Computed values

crystal, symmetry, theory, n at 589 nm
Cs3AcF7, Cm, r2SCAN shifted to the HSE06 gap, 1.49
AgMgCr2O8, C2/m, r2SCAN shifted to the HSE06 gap, 1.84